Simulation summary

Mn3B7O13F boracite, absolute temperature 300 K by r²SCAN+U -> lattice thermal conductivity (k_L) 9.4 W m-1 K-1, k_L (no isotope scattering) 9.4 W m-1 K-1, κ_L at 100 nm grain size 4.9 W m-1 K-1, lattice thermal diffusivity (D_lat) 4.0 mm²/s, heat capacity at constant volume (C_v) 2.36 MJ/(m³ K), heat-capacity-weighted mean anharmonic linewidth relative to frequency (%) 0.88
germanous oxide [Pmn2_1, orthorhombic], absolute temperature 300 K by r²SCAN+rVV10 -> median phonon MFP for thermal transport 53 nm, median group speed of heat-conducting phonon modes 2.9 km s⁻¹, median lifetime of heat-carrying phonons 16 ps
strontium molybdenum trioxide [P2_1/m, monoclinic] by r²SCAN+U -> average self-force constant of Sr 94 N/m, average self-force constant of Mo 439 N/m, average self-force constant of O 179 N/m
HfLiRbS3 [Cmcm, orthorhombic], absolute temperature 600 K by DFT-r2SCAN -> 50% thermal conductivity accumulation frequency 44 1/cm, 90% thermal conductivity accumulation frequency 175 1/cm
MnSeO4 [Cmcm], Se 3d5/2 core level by DFT-HSE06 -> electron binding energy with the valence band edge E_v taken as zero 57.54 eV
YN [P63/mmc] by r²SCAN + SOC -> σ_a/τ (undoped, 600 K) 5.6e-05 ×10¹⁸ per Ω m s, σ_a/τ (undoped, 900 K) 0.0039 ×10¹⁸ per Ω m s, relaxation-time-normalized electrical conductivity of the undoped crystal parallel to the c axis at 600 K 0.00021 ×10¹⁸ per Ω m s, relaxation-time-normalized electrical conductivity of the undoped crystal parallel to the c axis at 900 K 0.014 ×10¹⁸ per Ω m s
orthorhombic caesium perchlorate, p-type transport by r²SCAN + SOC (remark: The holes are so heavy that they may hop rather than move in bands, which the calculation assumes) -> S (600 K, doping 1e+18 cm⁻³) 917 μV K⁻¹, S (600 K, doping 1e+19 cm⁻³) 718 μV K⁻¹, S (600 K, doping 1e+20 cm⁻³) 520 μV K⁻¹, S (600 K, doping 1e+21 cm⁻³) 321 μV K⁻¹
Bi5Y3O12 [I-43m, cubic] by DFT-r2SCAN -> root-mean-square displacement of Y along one axis at 0 K 0.038 angstrom, root-mean-square displacement of Bi along one axis at 0 K 0.031 angstrom, root-mean-square displacement of O along one axis at 0 K 0.060 angstrom